We ran Boltzmann equation in r2SCAN on Mg3GeO5 (space group P63mc) and found that its mean fractional phonon linewidth ⟨Γ/ω⟩ at room temperature from r²SCAN is 13.9 %.
When Ba3AlO5 (space group Pnma) (temperature: 300) is calculated with Boltzmann equation in r2SCAN, the mean fractional phonon linewidth ⟨Γ/ω⟩ at room temperature from r²SCAN is 3.6 %.
When Sc4Cr2O9 (scandium chromium oxide) (space group P-3c1) (temperature: 300) is calculated with Boltzmann equation in r2SCAN, the mean fractional phonon linewidth ⟨Γ/ω⟩ at room temperature from r²SCAN is 1.2 % and the proportion of κL due to wave-like phonon tunnelling at room temperature (Boltzmann equation, r2SCAN) is 5.08 %.
We ran Boltzmann equation in r2SCAN on BiMoO4 (space group P21/c) (temperature: 300) and found that its mean fractional phonon linewidth ⟨Γ/ω⟩ at room temperature from r²SCAN is 2.4 % and its proportion of κL due to wave-like phonon tunnelling at room temperature (Boltzmann equation, r2SCAN) is 12.23 %.
When Cu3Se2S (space group Cmcm) is calculated with Boltzmann equation in r2SCAN, the mean fractional phonon linewidth ⟨Γ/ω⟩ at room temperature from r²SCAN is 3.7 %.
When Ca4ZnO5 (space group I4) is calculated with Boltzmann equation in r2SCAN, the mean fractional phonon linewidth ⟨Γ/ω⟩ at room temperature from r²SCAN is 12.5 %.
When Li3LuCl6 (space group C2) is calculated with Boltzmann equation in r2SCAN, the mean fractional phonon linewidth ⟨Γ/ω⟩ at room temperature from r²SCAN is 42.0 %.
We ran Boltzmann equation in r2SCAN on Hf4PdC3 (hafnium palladium carbide) (space group R-3m) and found that its mean fractional phonon linewidth ⟨Γ/ω⟩ at room temperature from r²SCAN is 3.2 %.
We ran Boltzmann equation in r2SCAN on ScSnH (scandium tin hydride) (space group Pnma) (temperature: 300) and found that its mean fractional phonon linewidth ⟨Γ/ω⟩ at room temperature from r²SCAN is 3.4 % and its proportion of κL due to wave-like phonon tunnelling at room temperature (Boltzmann equation, r2SCAN) is 6.40 %.
When CuGeAsSe (space group R3m) is calculated with Boltzmann equation in r2SCAN, the mean fractional phonon linewidth ⟨Γ/ω⟩ at room temperature from r²SCAN is 1.5 %.
We ran Boltzmann equation in r2SCAN on pyrope garnet Al2Mg3Si3O12 and found that its mean fractional phonon linewidth ⟨Γ/ω⟩ at room temperature from r²SCAN is 3.9 %.
We ran Boltzmann equation in r2SCAN on Cs2PdBi2 intermetallic (space group Cmcm) and found that its mean fractional phonon linewidth ⟨Γ/ω⟩ at room temperature from r²SCAN is 13.4 %.
When Sc2GeS (space group I41/amd) (temperature: 300) is calculated with Boltzmann equation in r2SCAN, the mean fractional phonon linewidth ⟨Γ/ω⟩ at room temperature from r²SCAN is 0.5 % and the proportion of κL due to wave-like phonon tunnelling at room temperature (Boltzmann equation, r2SCAN) is 2.19 %.